First-principles data

Q: What does r2SCAN give for Al2Ag6Sr (space group P4/mmm)?
A: The N_4d(EF) of Sr in states/(eV·Sr atom) is 0.51, the N_4d(EF) of Ag in states/(eV·Ag atom) is 0.047 and the N_3p(EF) of Al in states/(eV·Al atom) is 0.66.

Task: estimate the r2SCAN+rVV10 shifted to the HSE06 gap result for C7H13CoN12 (space group P-1).
Answer: refractive index at 589 nm for light polarized at 44° to b 1.79, refractive index at 589 nm in a direction 40° from the a axis 1.90 and n at 589 nm along the indicatrix axis 18° from the crystallographic c axis 2.08

Task: estimate the r2SCAN result for Sn2Cu2Sr (space group C2/m).
Answer: wavelength at the reflectance minimum 700 nm and minimum reflectance of the dip 45 %

Q: What does r2SCAN give for Na3Ca3ReO8 (space group R-3m)?
A: The unsigned quadrupole coupling constant (QCC) of Ca is 6.37 MHz, the maximum calcium nuclear quadrupole resonance (NQR) frequency is 1.28 MHz, the electric field gradient (EFG) Vzz at rhenium nuclei is 4.48 ×10²¹ V/m², the rhenium electric field gradient (EFG) asymmetry parameter is 0.00, the unsigned quadrupole coupling constant (QCC) of Re is 210 MHz and the maximum rhenium nuclear quadrupole resonance (NQR) frequency is 63.0 MHz.

Task: estimate the r2SCAN result for Ca2RuN2 (space group C2/m).
Answer: intraband plasma frequency 1.01 eV, vF,rms 1.24 ×10⁵ m/s, ρ0λ product 65.4 ×10⁻¹⁶ Ω m², smallest intraband plasma frequency 0.93 eV, largest intraband plasma frequency 1.07 eV and electrical resistivity times electron mean free path (ρ·λ) for transport along the best axis 59.0 ×10⁻¹⁶ Ω m²

Task: estimate the r2SCAN result for Fe3Mn2Ge (space group I4_1/amd).
Answer: imaginary dielectric function ε2 (interband only) at 3 eV 16 and imaginary dielectric function ε2 (interband only) at 5 eV 8.2

Task: estimate the r2SCAN result for Al2HfSc4 (space group R-3m).
Answer: average Sc Bader charge 1.07 e, average Hf Bader charge 0.05 e and average Al Bader charge -2.17 e

Q: What does r2SCAN give for Zn3PtLa2 (space group Pmm2)?
A: The bulk elastic modulus is 70 GPa.